DFT results

compound  space group  theory  theoretical E_gap [eV]
Ar2CrF10  R-3m  r2SCAN+rVV10  1.57